1. LiGaBr3 (space group #11): r2SCAN+rVV10 cell volume per atom 26.4 Å^3/atom
2. Ba3TiNb2O9 (space group #164): r2SCAN+U net magnetic moment μ 0.00 μB per atom
3. Ag3SbSe2S2 (space group C2): r2SCAN+rVV10 and r2SCAN highest longitudinal piezoelectric constant e 0.42 C m⁻², largest longitudinal piezoelectric modulus d 13.7 pC/N, maximum shear piezoelectric coefficient d 19.8 pC/N, absolute value of the hydrostatic piezoelectric charge coefficient 6.1 pC/N, maximum longitudinal piezoelectric voltage coefficient g33* 112 mV m/N, largest electromechanical coupling k_t² 2.6 %
4. Ba2P2TeO9 (space group #2): DFT-r2SCAN αV/3 at 1000 K 13.6 ppm/°C